DFT results

According to r2SCAN+U, Pu3CdRb2O12 (P-1) has an energy above hull of 79 meV/atom and a density of 6.15 g/cm³. At the r2SCAN+U level, UTl2CsCl6 (R3) shows an energy above hull of 43 meV/atom and a density of 4.31 g/cm³.